[r2SCAN ΔSCF on r2SCAN+rVV10 geometries] bare (010) surface of NiSi (space group Pnma, b < a and b < c), surface Ni atom (bonded to 4 Si, and to Cl of the adsorbate; 0.2 Å above the adsorbate-free surface's top heavy atom) beside intact adsorbed InCl3, θ = 0.89 nm⁻² (remark: its lab check passed, but had no case like this; the thin slab distorts; the surface is metastable, as it has a lower form; partly dissociated, with a bond stretched by over 18%; at best metastable, as a reacted form is lower): Ni 2p3/2 BE shift from the substrate signal = -0.83 eV, Ni 2p3/2 initial-state shift vs. the substrate line = -0.79 eV, relaxation contribution to the Ni 2p3/2 chemical shift with respect to the substrate peak = -0.04 eV